We ran PBE+D3(BJ) on Al2AsGaN2(100) surface (P2_1, no. 4) (5.2 Å thick film) and found that its ionization potential (IP) is 5.50 eV.

We ran LDA on a sheet of Br3Y (C2/m, no. 12) (2 monolayers) and found that its ionization potential (IP) is 7.49 eV.

We ran LDA on Sb4Se3Te3(010) surface (Cm, no. 8) (4.1 Å thick film) and found that its ionization potential (IP) is 5.00 eV.

We ran HSE06@PBE on O3SnZn(001) surface (C2/m, no. 12) (6.0 Å thick film) and found that its ionization potential (IP) is 8.91 eV.

We ran SCAN on Al2AsGa3P4(100) surface (Imm2, no. 44) (7.9 Å thick film) and found that its ionization potential (IP) is 5.72 eV.

When GaLiS2(10-10) surface (P-3m1, no. 164) (12.2 Å thick film) is calculated with PBEsol, the ionization potential (IP) is 6.29 eV.

When As2Ga4InP3(11-20) surface (R3m, no. 160) (4.0 Å thick film) is calculated with rev-vdW-DF2, the ionization potential (IP) is 5.45 eV.

When a sheet of HSi3 (P-3m1, no. 164) (layer count 1) is calculated with LAK, the ionization potential (IP) is 4.91 eV.